r²SCAN run on rhombohedral SnCdPb₃S₅ (R3m), -0.5% uniaxial deformation along [0001] (remark: without LO-TO splitting) finished: highest optical phonon frequency at Γ = 247 cm^-1